DFT results

1. YAG (yttrium aluminium garnet), Mo substituting for Y (Mo_Y), optimal growth conditions for doping, Mo at -0.06 eV and Y at -5.37 eV on a chemical-potential scale where the pure elements are 0: r²SCAN with HSE06 band edges (remark: not checked against measurements) formation energy at the VBM for charge state +2 -4.28 eV, formation energy at the VBM for charge state +1 -2.08 eV, formation energy at the VBM for charge state 0 1.96 eV, formation energy at the VBM for charge state -1 7.57 eV, midgap formation energy 1.05 eV